First-principles data

With RPBE on r2SCAN+rVV10 geometries, we obtain for (001)-oriented polar orthorhombic Hf₀.₅Zr₀.₅O₂ (space group Pca2_1) between short-circuited (110)-oriented molybdenum electrodes (8 cation planes thick, ordered alloy, bcc Mo strained to fit the film, abrupt single-domain model, polarization counted from cubic fluorite, with 1/2 N added for each outermost cation at its top interface) (remark: not checked against measurements; such voltages were far off in lab checks, mostly with the wrong sign) a built-in voltage V_bi (top minus bottom electron barrier, D = 0) of -0.01 V.
With DD-PBE0 on HSE06 geometries, we obtain for a Fe–In defect pair (FeGa–InGa) in gallium mononitride (GaN) (charge +1, spin 2, about Cs symmetry, nucleus: Ga with 4 N at 1.93 to 1.99 Å, 3.16 Å from the atom with the most spin, mean of 2 alike) a ⁶⁹Ga nuclear quadrupole coupling eQV_zz/h of 15.6 MHz and a Voronoi atomic spin population ρ of 0.008 electrons.
With DD-PBE0, we obtain for the O-site N dopant in amorphous InGaZnO (In/Ga/Zn = 1/4/1) (at an O site originally bonded to Ga at 1.85 Å, Ga at 1.91 Å, Ga at 2.01 Å) (remark: a learned potential made the glass; not checked against measurements, and a related check on crystals missed; a single hole may be bound too weakly; one site in one model; includes a lasting rearrangement of the glass) an effective two-electron correlation energy (U_eff) of -0.90 eV.
Calculations on one impact of a neutral 25 eV Kr atom on bare monoclinic HfO2(-111) (incident along the normal, on a line that passes 0.80 Å from O 1.2 Å below the top and 1.59 Å from Hf 1.2 Å below the top, slab at 0 K, depths below the host's highest atom, negative above it) with r2SCAN molecular dynamics (remark: one trajectory, not a mean) yield a distance from the impinging particle to its closest neighbor after 48.9 fs of simulation time of 1.95 Å, a distance from the impinging particle to its closest neighbor after 69.3 fs of simulation time of 2.21 Å, a distance from the impinging particle to its closest neighbor after 138.4 fs of simulation time of 2.83 Å, a distance from the impinging particle to its closest neighbor after 186.4 fs of simulation time of 2.92 Å, a distance from the impinging particle to its closest neighbor after 234.4 fs of simulation time of 3.36 Å and a distance from the impinging particle to its closest neighbor after 280.3 fs of simulation time of 3.87 Å.
With HSE06 on r2SCAN geometries, we obtain for an O atom (bonded to 3 In and 1 Ga at 1.84 to 2.65 Å) in amorphous indium-gallium oxide (2:1 In:Ga) (defect-free, quenched sample 5) (remark: such values missed their lab check; a learned potential made the glass) a ¹⁷O quadrupolar coupling constant C_Q of -3.59 MHz.
With r2SCAN meta-GGA, we obtain for a Zn atom (bonded to 4 O; 3.74 Å from the defect) at interstitial H (charge -1; as a hydroxyl; nearest metals Zn at 2.3 Å, Ga at 2.4 Å, Ga at 2.5 Å, Ga at 2.7 Å and Ga at 2.8 Å) in amorphous Ga-Zn oxide (Ga:Zn = 2:1) (remark: such values missed their lab check; a learned potential made the glass; metals trap two of the electrons; includes a lasting rearrangement of the glass) a ⁶⁷Zn quadrupole coupling C_Q (eQV_zz/h) of 21.2 MHz and an electric field gradient asymmetry parameter of 0.85.
With r2SCAN meta-GGA, we obtain for an O atom (bonded to 2 In and 1 Zn; 3.04 Å from the defect) at an O vacancy holding two H (charge +2; as one H on metal and a hydroxyl; the missing O was bonded to 2 In and 2 Zn; nearest metals Zn at 2.2 Å, In at 2.2 Å, Zn at 2.3 Å, In at 2.6 Å and In at 2.9 Å) in amorphous indium-zinc oxide (2:1 In:Zn) (remark: such values missed their lab check; a learned potential made the glass; includes a lasting rearrangement of the glass) a ¹⁷O quadrupolar coupling constant C_Q of 5.38 MHz and an electric field gradient asymmetry parameter of 0.61.
Calculations on Zr on a lattice site (ZrC) in diamond (carbon) (in its lowest form at each charge) with DD-r2SCAN yield a (0/+) charge transition level above the VBM of 0.60 eV, a d(E_T − E_V)/dp, +1/0 level of 1 meV/GPa and a pressure coefficient of E_C − ε(+1/0) of 5 meV/GPa.
With TASK on r2SCAN geometries, we obtain for 4H-SiC:Cd (P63mc, [Cd] = 1.3×10²¹ cm⁻³, 2.78% of Si sites) (periodic array of neutral dopants, site beside 4 C (hexagonal), at the undoped r2SCAN lattice, site symmetry 3m, no spin-orbit coupling) (remark: not checked against measurements; another form is close in energy, and other methods may prefer it) a minority-spin energy shift of the lowest split CBM component (doped minus undoped) of 0.090 eV, a spectral weight of the lowest level of the split conduction band edge (minority spin) of 76 %, a change in energy with doping of the next-to-lowest level split from the bottom of the conduction band, for minority spin of 0.426 eV and a spectral weight of the second-lowest-energy component of the split conduction band minimum in the minority-spin channel of 18 %.
With DLPNO-CCSD(T)/CBS//B3LYP-D4 plus ωB97M-V/SMD solvation, we obtain for the attack of aqueous F⁻, accompanied by NH₄⁺, that breaks the Si–Si bond of the Si cluster model SiH₂F-SiH₃ (3 further explicit waters, etchant at 1 mol/L, its parts already together, associative path) (remark: this method missed its lab check; no saddle was found, so a constrained structure stands in for it) a ΔG_TS1 relative to the sum of the isolated reactants (Si–F bond making, T = 25 °C) of 30.5 kJ mol⁻¹.
With HSE06 hybrid DFT, we obtain for Ga on Ge's site next to Si on Ge's site in diamond-cubic Ge (space group Fd-3m) (at the measured lattice, charge -1, C3v symmetry, local vibrational mode: the 2nd highest of 2, 2-fold degenerate) a harmonic wavenumber for a supercell of 64 lattice sites with single-k-point sampling of 393 cm⁻¹.
With PBEsol on HSE06 geometries, we obtain for substitutional Tc on the Si site (TcSi) in quartz (silicon(IV) oxide) (space group P3₂21) (charge 0, spin 1/2, about C2 symmetry) (remark: the ground state is unsure) a net unpaired spin on all oxygen atoms combined of 0.27 electrons, a net unpaired spin on all silicon atoms combined of 0.03 electrons and a net unpaired spin on all technetium atoms combined of 0.71 electrons.
Calculations on vacancy-mediated Hf diffusion in tantalum(III) nitride (TaN) (space group P6̄2m) (on Ta's site, paired with a vacancy of Ta, rich limits set by the pure elements or spontaneous vacancies, ignoring other compounds) with PBEsol on r2SCAN geometries (remark: the same calculation in r2SCAN missed its lab check; may not be converged with the cell's size; diffusion in real samples may be far faster) yield a diffusion activation energy at the equilibrium vacancy concentration under Ta-rich conditions of 6.81 eV and a diffusion activation energy at the equilibrium vacancy concentration under N-rich conditions of 4.13 eV.
Calculations on a surface C atom (bonded to 3 Si, and to Hf of the adsorbate; level with the adsorbate-free surface's top heavy atom) beside intact adsorbed HfCl4 on bare 4H-SiC(11-20) (coverage 0.93 per nm²) with HSE06 ΔSCF on r2SCAN+rVV10 geometries (remark: its lab check passed, but had no case like this) yield a C 1s binding energy (referenced to the vacuum level of the adsorbate-free surface, calibrated to one measured line) of 288.31 eV and a C 1s core-level shift with respect to the substrate line of 0.41 eV.
Calculations on an O atom (neighbours Zn at 2.02 Å (which has 4 O), In at 2.05 Å (4 O), In at 2.07 Å (4 O); 2.67 Å from the defect) at an O vacancy (charge +1; the missing O was bonded to 2 In and 2 Zn; nearest metals Zn at 2.1 Å, In at 2.1 Å, Zn at 2.2 Å, In at 2.3 Å and Ga at 3.7 Å) in amorphous indium gallium zinc oxide with an atomic ratio of In:Ga:Zn = 5:1:6 with r2SCAN meta-GGA (remark: a learned potential made the glass; the structure isn't a minimum in HSE06; it may ionize in a larger cell; this form is never the stable one in HSE06) yield a s-orbital spin population in the atom's PAW sphere of 0.010 electrons and a p-electron spin moment of the atom within its PAW sphere of 0.092 electrons.
Calculations on a Ga atom (bonded to 5 O; to 4 O without the defect; 3.71 Å from the defect) at an O vacancy with one H 4.1 Å away (charge +1; as H on metal; the missing O was bonded to 2 Ga and 1 Zn; the metals nearest to the vacant site are Zn at 2.0 Å, Ga at 2.5 Å, Ga at 3.3 Å, In at 3.6 Å and In at 3.7 Å) in a-InGaZnO₄ at a low density of 4.75 g/cm³ with r2SCAN meta-GGA (remark: such values missed their lab check; a learned potential made the glass; includes a lasting rearrangement of the glass; the sign means little, as η is near 1) yield a C_Q(⁷¹Ga) of -20.8 MHz and an electric field gradient asymmetry parameter of 0.95.
Calculations on the aqueous acid hydrolysis with H₃O⁺ of the Ti–O bond of Ti(OH)₃–OSi(OH)₃ (cluster model of Ti silicate) (3 further explicit waters, etchant at 1 mol/L, hydrolysis) with LC-ωPBE-D3(BJ)/SMD//B3LYP-D4 (remark: this method missed its lab check; includes the metal's uptake of water; the metal may hold too few waters; forms with a further bridge, which can be much lower, were left out) yield a Gibbs free energy of the reactant complex relative to the separated reactants at 25 °C of -2.7 kJ mol⁻¹, a Gibbs energy of activation Δ‡G from separated reactants (titanium–oxygen bond cleavage, T = 25 °C) of 26.3 kJ mol⁻¹ and a G(product complex) − G(separated reactants) at 25 °C of 18.9 kJ mol⁻¹.
With r2SCAN meta-GGA, we obtain for a Zn atom (bonded to 4 O at 1.92 to 2.05 Å) in amorphous Ga-Zn oxide (Ga:Zn = 1:5) (defect-free, quenched sample 3) (remark: such values missed their lab check; a learned potential made the glass) a ⁶⁷Zn quadrupole coupling C_Q (eQV_zz/h) of -18.8 MHz and an electric field gradient asymmetry parameter of 0.79.
Calculations on Nb in place of one Ir atom 2.2 Å below the stepped Ir(211) surface with r2SCAN+rVV10 on rescaled rev-vdW-DF2 geometries (remark: the same calculation in rev-vdW-DF2 missed its lab check on pure metals) yield a substitutional formation energy E_form (Nb supplied by solid niobium, Ir removed to solid iridium) of -2.48 eV and a segregation energy ΔE_seg referenced to a like site 4.6 Å beneath the surface (negative values favour this site) of -0.50 eV.
Calculations on the band of the in-plane vibration of H bonded to three Mo (mixed with the up-and-down vibration of H bonded to three Mo; the higher in wavenumber of 2 such; one mode per cell) at the reacting site after the step N2H4 → NHNH2* + H* (N2H4 dissociates at a bond to H) on Mo(110)-(2×1)-O with O in threefold hollows at half-monolayer coverage (1.1 nm² cell) with r2SCAN+rVV10 (remark: such values missed their lab check in r2SCAN+rVV10; the product may have lower forms) yield a harmonic vibrational frequency of 907 cm⁻¹ and a harmonic wavenumber after deuteration (H → D) of 642 cm⁻¹.
Calculations on Rh(CH₂CHCH₂)₃(ads) → Rh(CH₂CHCH₂)₂(CH₂CHCH)(ads) + H(ads) on Rh(211) at a NH precoverage of 7.9 nm⁻² (1.78 nm² cell) with RPBE//rev-vdW-DF2 (remark: the layer rearranges into a higher form than its reference, and a lower one may exist; the barrier may be too low, as DFT didn't follow the whole path) yield an apparent activation energy relative to the gas-phase reactant of 2.41 eV.
Calculations on a Ga atom (with a share of the trapped electrons; neighbours O at 1.87, 1.93 and 1.95 Å; nearest metal Ga at 2.49 Å; 1.63 Å from the defect) at an O vacancy (charge 0; the missing O was bonded to 2 Ga and 2 Zn; nearest metals Ga at 1.2 Å, Ga at 1.6 Å, Zn at 2.4 Å, Zn at 2.4 Å and Zn at 3.4 Å) in amorphous gallium-zinc oxide (1:1 Ga:Zn) with HSE06 on r2SCAN geometries (remark: such values missed their lab check; a learned potential made the glass) yield a C_Q(⁷¹Ga) of -19.3 MHz and an electric field gradient asymmetry parameter of 0.43.
Calculations on W(NtBu)2(NMe2)2 adsorbed on hydroxylated bixbyite In2O3(111), with 3.4 bridging OH per nm² (coverage 0.56 per nm², intact) with rev-vdW-DF2//r2SCAN+rVV10 (remark: not checked against measurements; a bond of the surface opens) yield an E_ads (negative for stable adsorption) of -1.22 eV.
Calculations on a S–O defect pair (S_Si–Oᵢ) in elemental silicon (Si) (net spin 0 μB at charge +2 and 1 μB at charge +1) with DD-r2SCAN (remark: such values missed their lab check) yield a structural relaxation energy of the q = +2 state from the atomic positions of the q = +1 state of 0.24 eV, a Huang–Rhys factor in charge state +2, starting from the geometry of charge state +1 of 10, an effective phonon energy at charge +2, +2/+1 configuration coordinate of 23 meV, a structural relaxation energy of the q = +1 state from the atomic positions of the q = +2 state of 0.16 eV, a Huang–Rhys factor in charge state +1, starting from the geometry of charge state +2 of 8.0 and an effective phonon energy at charge +1, +2/+1 configuration coordinate of 20 meV.
With HSE06 on r2SCAN geometries, we obtain for a Ga atom (bonded to 4 O at 1.79 to 1.89 Å) in amorphous indium-gallium oxide (3:1 In:Ga) (defect-free, quenched sample 5) (remark: such values missed their lab check; a learned potential made the glass) a C_Q(⁷¹Ga) of -15.3 MHz.
With r2SCAN meta-GGA, we obtain for interstitial Sb diffusion in sinoite (disilicon dinitride oxide) (path: the lowest for long-range travel along one line, charge -1) (remark: a rival form or path lies close; not checked against measurements) a migration barrier at a hydrostatic volumetric strain of -1.5% of 0.950 eV, a migration barrier at a hydrostatic volumetric strain of +1.5% of 0.737 eV, an E_m at +2% biaxial (001) in-plane strain of 0.648 eV, an activation energy for migration with uniaxial stress along [100] giving -1% strain of 0.829 eV and an activation energy for migration with uniaxial stress along [100] giving +1% strain of 0.851 eV.
Calculations on the reaction cyclo[CH₂CH₂CH₂CHCH]* → cyclo[CH₂CH₂CHCHCH]* + H* on Al-terminated Ni₂Al₃(101̄1) with rev-vdW-DF2 (remark: this method missed its lab check) yield an activation energy from the adsorbed reactant of 0.98 eV and an apparent activation energy relative to the gas-phase reactant of -0.66 eV.
Calculations on an O atom (bonded to 3 In and 1 Zn; 3.07 Å from the defect) at an O vacancy holding two H (charge 0; as two H on metals; the missing O was bonded to 3 In; nearest metals In at 1.8 Å, In at 2.3 Å, In at 2.4 Å, In at 3.1 Å and In at 3.3 Å) in amorphous indium-zinc oxide (5:1 In:Zn) with r2SCAN meta-GGA (remark: such values missed their lab check; a learned potential made the glass) yield a ¹⁷O quadrupolar coupling constant C_Q of 1.37 MHz and an electric field gradient asymmetry parameter of 0.85.
With DFT (PBEsol), we obtain for P_Ru at the Σ7 (321)[1̄11] STGB in CsCl-type RuAl (1.0 solute atoms per nm²) (remark: not checked against measurements) an E_seg at the most stable site vs. the same site type in bulk RuAl (negative if bound) of -1.31 eV.
Calculations on a surface O atom (bonded to 2 Ga, and to Ga of the adsorbate; 1.8 Å below the adsorbate-free surface's top heavy atom) beside the adsorbed product of the step O-GaMe2* + H2O → O-GaMe(OH)* + CH4 (earlier: GaMe3 binds at O-H and loses Me as CH4) on OH-covered β-Ga₂O₃(010) (terminal hydroxyl density 5.8 nm⁻², bridging hydroxyl density 5.8 nm⁻²) (coverage 0.73 per nm²) with r2SCAN+rVV10 (remark: the product may have lower forms) yield a minimum bond distance r_min(O–Ga) of 1.85 Å, a longest O–Ga bond length of 1.93 Å and a surface–adsorbate O–Ga bond length of 1.85 Å.
With r2SCAN+rVV10, we obtain for wurtzite-structure GaN containing 25 at.% beryllium and 25 at.% germanium relative to total cations (stress-free, one quasi-random Ga24Be12Ge12N48 cell) (remark: not checked against measurements) a thickness-extensional coupling factor squared, k_t² of 0.7 %.
Calculations on the AbbA CbbC-stacked GaSe-type Ga₂SSe bilayer, upper layer Se-Ga-Ga-S and lower layer S-Ga-Ga-Se from the bottom (sites lettered from the bottom, anions in capitals) with HSE06-D3(BJ) on r2SCAN+rVV10 geometries (remark: not checked against measurements; sensitive to the layer spacing, which this method didn't relax) yield a total energy relative to AbbA BaaB stacking of 2.18 meV per unit cell.